{"compound": "GeSiN2O", "space_group": "Cm", "system": "+3% uniaxial strain along [010], other dimensions held", "method": "PBE", "remark": "doubtful", "energy relative to the unstrained structure [meV per atom]": 8.184}
{"compound": "TaWC2", "space_group": "P4/mmm", "system": "+2.4% biaxial strain in the (001) plane", "method": "r²SCAN", "remark": "doubtful", "energy relative to the unstrained structure [meV per atom]": 31.15}